| compound | symmetry | case | method | remark | result |
|---|---|---|---|---|---|
| elemental silicon-I | - | substitutional S dopant adjacent to a Ni interstitial defect, μ$_{tot}$(q = +1) = 1 μB, μ$_{tot}$(q = 0) = 0 μB, q = +1 in a metastable atomic configuration | HISS | it has rearranged away from the named sites; such values missed their lab check | reorganization energy in charge state +1, from the optimized geometry of charge state 0 0.25 eV; Huang–Rhys factor in charge state +1, starting from the geometry of charge state 0 17; energy of the effective phonon mode at charge +1, 1D configuration coordinate for the +1/0 transition 15 meV; reorganization energy in charge state 0, from the optimized geometry of charge state +1 0.28 eV; Huang–Rhys factor in charge state 0, starting from the geometry of charge state +1 14; energy of the effective phonon mode at charge 0, 1D configuration coordinate for the +1/0 transition 20 meV |
| reduced-density amorphous InGaZnO$_{4}$ (ρ = 4.75 g cm⁻³) | - | Zn atom (neighbours O at 1.92, 1.94, 1.95 and 2.25 Å; H at 1.78 Å; nearest metal Zn at 2.92 Å; 1.78 Å from the defect) at interstitial H (charge 0; as H on metal; nearest metals Zn at 1.8 Å, Zn at 1.8 Å, In at 2.7 Å, Ga at 2.9 Å and In at 3.1 Å) | HSE06 on r²SCAN geometries | a learned potential made the glass; the structure isn't a minimum in HSE06; the isotropic part lacks core polarization; this form is never the stable one in HSE06 | isotropic part of the ⁶⁷Zn hyperfine interaction -64.2 MHz; principal ⁶⁷Zn hyperfine coupling constant of smallest magnitude -53.4 MHz; intermediate-magnitude principal value of the ⁶⁷Zn hyperfine tensor -58.8 MHz; principal ⁶⁷Zn HFCC (largest in magnitude) -80.4 MHz |
| the reaction CHCHCHCCHCO* → CCHCHCCHCO* + H* on Ir(111) | - | - | rev-vdW-DF2 | not checked against measurements | ΔE$_{rxn}$ (species adsorbed separately) 0.03 eV |
| ruthenium monoaluminide | #221 | (430) facet, vicinal of (110), no reconstruction, 2nd-lowest-energy step termination at mid-range μ in PBEsol, lowest CN = 8 (Ru), Al step excess of −0.5 atoms per period over bulk and terrace contributions | DFT-PBEsol | not checked against measurements | work function 4.7 eV |
| 4H-SiC | P63mc | Cl on C's site next to a vacancy of Si, 4H polytype, charge +1, spin 1, on the hexagonal site of Si and the quasi-cubic site of C, about Cs symmetry, nucleus: C with 3 Si at 1.83 to 1.84 Å, with the most spin, mean of 2 alike | r²SCAN on HSE06 geometries | in a test radical the isotropic part was over 25% off the all-electron value | isotropic HFCC for ¹³C 76.1 MHz; ¹³C anisotropic hyperfine parameter b (A∥ = a + 2b) 25.4 MHz |
| densified SiO$_{2}$ glass | - | one triplet O2 molecule | transition-state theory on PBE0-D3(BJ) on r²SCAN+rVV10 geometries | not checked against measurements; the glass is a bond-switching model; the search can miss sites where the gas takes an electron or reacts; uncertain by an order of magnitude or more; a real film may be far more permeable; in some cells a lower path may be missing | base-10 logarithm of the dilute-gas permeability P in mol/(m s Pa) at 25 °C, median across 5 cells -46.2; base-10 logarithm of the dilute-gas permeability P in mol/(m s Pa) at 200 °C, median across 5 cells -34.9; base-10 logarithm of the dilute-gas permeability P in mol/(m s Pa) at 400 °C, median across 5 cells -29.1; base-10 logarithm of the dilute-gas permeability P in mol/(m s Pa) at 900 °C, median across 5 cells -23.1 |
| wurtzite Al$_{0.75}$Sc$_{0.25}$N:Ge with 12.5% cation-site substitution and 4.17% of cation sites vacant for charge compensation | - | stress-free, single Al$_{28}$Sc$_{12}$Ge$_{6}$N$_{48}$ special quasirandom structure, collective polarization reversal through the hexagonal-BN-like intermediate | r²SCAN+rVV10 | - | average volume per cation in the transition-state structure 21.53 Å^3; (c/a)_TS 1.268; calculated VBM–CBM gap (at the transition state) 2.5 eV |
| the reaction Ti(N(CH3)2)4* + H* → Ti(N(CH3)2)3* + HN(CH3)2* on Si-terminated C54-TiSi2(111) | - | - | harmonic transition-state theory on optB88-vdW//rev-vdW-DF2 | the same calculation in rev-vdW-DF2 missed its lab check on barriers; a lower path, on which other bonds change too, may exist; the barrier may be far too high, as the path may not begin at the reactant's lowest pose; only an estimate, as no saddle converged | log10 of the forward rate constant in site⁻¹ s⁻¹ at 200 °C and unit coverages 2.5; log10 of the forward rate constant in site⁻¹ s⁻¹ at 300 °C and unit coverages 4.8; log10 of the forward rate constant in site⁻¹ s⁻¹ at 400 °C and unit coverages 6.3; base-10 logarithm of the per-site reverse rate constant in s⁻¹ at 300 °C and unit coverages 4.4 |